Al diffusion along the Σ5 (310)[001] symmetric tilt grain boundary in bcc Mo by r2SCAN meta-GGA (remark: this method missed its lab check) -> migration activation energy Em of interstitial(cy) Al parallel to [001] 1.09 eV, migration activation energy Em of interstitial(cy) Al parallel to [13̄0] 1.09 eV